Task: estimate the transition-state theory on r2SCAN+rVV10 result for the reaction HfCp(OMe)3 → C8H13HfO3* + H* (by C-H scission; HfCp(OMe)3 = (cyclopentadienyl)trimethoxohafnium) at a full inhibitor layer of butanethiol (bound by BuSH → C4H9S* + ½ H2; 5.7 per nm²), less one molecule per cell, on bare ruthenium(0001) (1.57 nm² slab cell, gas phase at 10 Pa) (remark: not checked against measurements; an unconfirmed saddle; assumes that the H is carried off; with estimated vibrations).
Answer: lg(r_net / s⁻¹) per site, competing pathways excluded, T = 150 °C -12.4, lg(r_net / s⁻¹) per site, competing pathways excluded, T = 250 °C -11.2 and lg(r_net / s⁻¹) per site, competing pathways excluded, T = 350 °C -10.4

Task: estimate the transition-state theory on optB88-vdW//r2SCAN+rVV10 result for the reaction Mo(CO)6 → Mo(CO)5* + CO on OH-terminated amorphous SiO2 (4.1 OH nm⁻²) (1.45 nm² slab cell, gas phase at 10 Pa) (remark: r2SCAN+rVV10 missed its lab check on sticking probabilities; one patch of a glass that a learned potential made; the slab has a lower form).
Answer: lg(r_net / s⁻¹) per site, competing pathways excluded, T = 150 °C -2.9, lg(r_net / s⁻¹) per site, competing pathways excluded, T = 250 °C -2.5, lg(r_net / s⁻¹) per site, competing pathways excluded, T = 350 °C -2.1 and lg(r_net / s⁻¹) per site, competing pathways excluded, T = 450 °C -1.8

Q: What does transition-state theory on HSE06-D3(BJ)//r2SCAN+rVV10 give for the reaction [C4H10O3Si]H* + HfCl4 → [C4H10O3Si]HfCl3* + HCl at a full inhibitor layer of butyltrihydroxysilane (bound by Si(nBu)(OH)3 + NH2* → SiC4H11O3* + NH3; 3.4 per nm²), less one molecule per cell, on a-Si3N4 with 4.3 NH2/nm² and 4.3 NH/nm² (1.16 nm² slab cell, gas phase at 10 Pa) (remark: not checked against measurements; its edge-sharing tetrahedra may be unusually reactive; no saddle was found; one patch of a glass that a learned potential made; the products lie above the transition state; the reference layer relaxed to a lower form; the slab has a lower form; with estimated vibrations)?
A: The lg(r_net / s⁻¹) per site, competing pathways excluded, T = 150 °C is 1.7, the lg(r_net / s⁻¹) per site, competing pathways excluded, T = 250 °C is 3.9 and the lg(r_net / s⁻¹) per site, competing pathways excluded, T = 350 °C is 4.1.

Task: estimate the transition-state theory on rev-vdW-DF2//r2SCAN+rVV10 result for the reaction HfCp(NMe2)3 → C11H22HfN3* + H* (by C-H scission; HfCp(NMe2)3 = (cyclopentadienyl)tris(dimethylamido)hafnium) at a full inhibitor layer of octylphosphonic acid (bound by OctPO3H2 → PC8H18O3* + ½ H2; 5.4 per nm²) on bare tungsten(110) (1.48 nm² slab cell, gas phase at 10 Pa) (remark: not checked against measurements; a surface atom is drawn up, over an unknown barrier; from a constrained structure, not a true saddle; the final products' energy is unknown; with estimated vibrations).
Answer: lg(r_net / s⁻¹) per site, competing pathways excluded, T = 150 °C -136.5, lg(r_net / s⁻¹) per site, competing pathways excluded, T = 250 °C -111.8 and lg(r_net / s⁻¹) per site, competing pathways excluded, T = 350 °C -94.9